Computed values

Q: What does DFT-LDA give for Mo2WRh5 (Amm2)?
A: The density of states within about 0.4 eV of the Fermi level is 0.784 states/eV per atom.

Q: What does r2SCAN meta-GGA give for MgAuF4 (P21/c)?
A: The density of states within about 0.4 eV of the Fermi level is 0.283 states/eV per atom.

Q: What does AM05 give for InAlLa2Ca4O2 (I4/mmm)?
A: The density of states within about 0.4 eV of the Fermi level is 0.355 states/eV per atom.

Task: estimate the TM result for WHfVC3 (P-3m1).
Answer: density of states within about 0.4 eV of the Fermi level 0.401 states/eV per atom

Q: What does WC give for Al2Pd (Fm-3m) (remark: doubtful)?
A: The density of states within about 0.4 eV of the Fermi level is 0.342 states/eV per atom.

Task: estimate the GGA-PBEsol result for NbTaV (Imma).
Answer: density of states within about 0.4 eV of the Fermi level 1.172 states/eV per atom, shear modulus (Hill average) 51.76 GPa, Young's modulus (Hill average) 142.7 GPa, highest zone-centre vibration of the computed cell 341.9 cm⁻¹, energy of mixing from NbV2 and NbTa2 in the Fd-3m structure 10.29 meV/atom and Poisson's ratio (Hill average) 0.379

Task: estimate the r2SCAN meta-GGA result for Ti5Zr3N4 (Imm2).
Answer: density of states within about 0.4 eV of the Fermi level 0.490 states/eV per atom, highest zone-centre vibration of the computed cell 596.1 cm⁻¹ and energy of mixing from Zr2N and Ti2N in the P42/mnm structure 46.57 meV/atom

Q: What does DFT-LDA give for cobalt digermanide (CoGe2) (Fm-3m) (remark: doubtful)?
A: The density of states within about 0.4 eV of the Fermi level is 0.466 states/eV per atom.

Task: estimate the GGA-PBEsol result for Cu2Rh4WMo (Cmmm) (remark: doubtful: it relaxed to a cell whose proportions differ from the given one's by over 8%).
Answer: density of states within about 0.4 eV of the Fermi level 0.565 states/eV per atom, shear modulus (Hill average) 114.5 GPa, Young's modulus (Hill average) 302.1 GPa, highest zone-centre vibration of the computed cell 257.5 cm⁻¹, energy of mixing from WRh2Cu and MoRh2Cu in the I4/mmm structure -0.187 meV/atom and Poisson's ratio (Hill average) 0.320

Task: estimate the r2SCAN meta-GGA result for Pd2Fe2Sc3Zr (I4mm).
Answer: density of states within about 0.4 eV of the Fermi level 0.473 states/eV per atom, highest zone-centre vibration of the computed cell 296.2 cm⁻¹ and energy of mixing from Zr2FePd and Sc2FePd in the P4/mmm structure 3.876 meV/atom

Task: estimate the DFT-LDA result for In5Mg3Ir4 (P-43m).
Answer: density of states within about 0.4 eV of the Fermi level 0.389 states/eV per atom

Q: What does GGA-PBEsol give for Ga7NSb6 (I-4m2) (on the lattice of Ga7NAs6)?
A: The density of states within about 0.4 eV of the Fermi level is 0.122 states/eV per atom.

Q: What does DFT-LDA give for VTa2C3 (P4/mmm)?
A: The density of states within about 0.4 eV of the Fermi level is 0.445 states/eV per atom.

Q: What does HSE06 hybrid DFT give for CrV2Ti3N6 (C2/m)?
A: The density of states within about 0.4 eV of the Fermi level is 0.240 states/eV per atom, the spin polarisation near the Fermi level is -30.55 % and the largest spin moment on one atom is 2.470 μB.

Task: estimate the SG4 result for Zn2RhSc3 (P4/mmm).
Answer: density of states within about 0.4 eV of the Fermi level 0.701 states/eV per atom

Q: What does r2SCAN meta-GGA give for Ir3Te8 (R-3)?
A: The density of states within about 0.4 eV of the Fermi level is 0.319 states/eV per atom, the shear modulus (Hill average) is 55.50 GPa, the Young's modulus (Hill average) is 133.5 GPa, the elastic constant C11 is 140.3 GPa, the elastic constant C12 is 38.65 GPa and the elastic constant C13 is 43.60 GPa.